Simulation summary

| Crystal | Space group | Method | Calculated band gap [eV] |
|---|---|---|---|
| ordered Ga₀.₅Al₀.₅N | Cm, #8 | HSE06@PBE | 4.23 |